Compound & Symmetry & Theory & Remark & Result \\
\hline
Hg4 Mg8 S7 Se4 Te1 & P3m1 & MACE-MPA-0 (machine-learned potential) & - & shear modulus (Hill average) 14.31 GPa; Young's modulus (Hill average) 38.93 GPa; elastic constant C11 69.71 GPa; elastic constant C12 34.95 GPa; elastic constant C13 33.51 GPa; elastic constant C33 74.09 GPa \\
BaMgGe & Pnma & GGA-PBEsol & - & shear modulus (Hill average) 23.91 GPa; Young's modulus (Hill average) 58.96 GPa; highest zone-centre vibration of the computed cell 235.1 cm⁻¹; Poisson's ratio (Hill average) 0.233; longitudinal speed of sound in a polycrystal 3.820 km/s; transverse speed of sound in a polycrystal 2.254 km/s \\
Co1 Ni1 Si2 Zr2 & Pmc2$_{1}$ & PET-OMat-S (machine-learned potential) & - & shear modulus (Hill average) 85.82 GPa; Young's modulus (Hill average) 217.4 GPa; highest zone-centre vibration of the computed cell 391.3 cm⁻¹; energy of mixing from ZrCoSi and ZrNiSi in the Pnma structure 13.35 meV/atom; Poisson's ratio (Hill average) 0.267; longitudinal speed of sound in a polycrystal 6.394 km/s \\
Ba2 Cd4 Ge3 Li4 Si1 & Cm & PET-OMat-S (machine-learned potential) & - & shear modulus (Hill average) 23.92 GPa; Young's modulus (Hill average) 59.23 GPa; highest zone-centre vibration of the computed cell 317.7 cm⁻¹; energy of mixing from Li2BaCd2Ge2 and Li2BaCd2Si2 in the R-3m structure 0.979 meV/atom; Poisson's ratio (Hill average) 0.238; longitudinal speed of sound in a polycrystal 3.691 km/s \\
Co1 Fe6 Ni1 Pd8 & Cmmm & EAM (force field) & - & shear modulus (Hill average) 54.73 GPa; Young's modulus (Hill average) 148.8 GPa; highest zone-centre vibration of the computed cell 248.3 cm⁻¹; energy of mixing from Fe3Pd4Ni and Fe3Pd4Co in the I4/mmm structure -0.011 meV/atom; Poisson's ratio (Hill average) 0.359; longitudinal speed of sound in a polycrystal 4.953 km/s \\
As1 Mg1 Sb1 Si1 & I2$_{1}$2$_{1}$2$_{1}$ & HSE & - & shear modulus (Hill average) 26.99 GPa; Young's modulus (Hill average) 69.67 GPa; Poisson's ratio (Hill average) 0.291; longitudinal speed of sound in a polycrystal 4.846 km/s; transverse speed of sound in a polycrystal 2.632 km/s; elastic Debye temperature 293.1 K \\
As2 Mg1 Sb2 Si2 Zn1 & C2 & PET-OMAD-S (machine-learned potential) & - & shear modulus (Hill average) 24.77 GPa; Young's modulus (Hill average) 64.73 GPa; highest zone-centre vibration of the computed cell 358.0 cm⁻¹; energy of mixing from MgSiSbAs and ZnSiSbAs in the I212121 structure 11.72 meV/atom; Poisson's ratio (Hill average) 0.307; longitudinal speed of sound in a polycrystal 4.479 km/s \\
Ba3 Cu4 O6 Sr1 & P1 & MACE-MPA-0+D3(BJ) (machine-learned potential) & - & shear modulus (Hill average) 15.97 GPa; Young's modulus (Hill average) 43.10 GPa; highest zone-centre vibration of the computed cell 749.6 cm⁻¹; energy of mixing from Ba2Cu2O3 and Sr2Cu2O3 in the C2/m structure 3.341 meV/atom; Poisson's ratio (Hill average) 0.349; longitudinal speed of sound in a polycrystal 3.734 km/s \\
Cs2 H6 Si1 & P$\bar{3}$m1 & PET-MAD-S 1.6 (machine-learned potential) & doubtful: it relaxed to a cell whose proportions differ from the given one's by over 8% & shear modulus (Hill average) 11.52 GPa; Young's modulus (Hill average) 28.10 GPa; elastic constant C11 44.03 GPa; elastic constant C12 12.06 GPa; elastic constant C13 7.33 GPa; elastic constant C33 20.51 GPa \\
HfWSi2C4 & P3m1 & PET-MAD-S 1.6 (machine-learned potential) & doubtful: the cell is unstable against strain in DFT & shear modulus (Hill average) 86.34 GPa; Young's modulus (Hill average) 226.2 GPa; elastic constant C11 349.9 GPa; elastic constant C12 105.6 GPa; elastic constant C13 119.4 GPa; elastic constant C33 403.8 GPa \\
Al5 Co1 Y1 & P4/mmm & PET-OMat-S (machine-learned potential) & - & shear modulus (Hill average) 72.21 GPa; Young's modulus (Hill average) 171.5 GPa; elastic constant C11 189.7 GPa; elastic constant C12 29.61 GPa; elastic constant C13 43.51 GPa; elastic constant C33 213.0 GPa \\
VCu3Ru5 & Imm2 & MACE-MPA-0 (machine-learned potential) & - & shear modulus (Hill average) 77.06 GPa; Young's modulus (Hill average) 206.2 GPa; highest zone-centre vibration of the computed cell 208.7 cm⁻¹; Poisson's ratio (Hill average) 0.338; longitudinal speed of sound in a polycrystal 5.463 km/s; transverse speed of sound in a polycrystal 2.705 km/s \\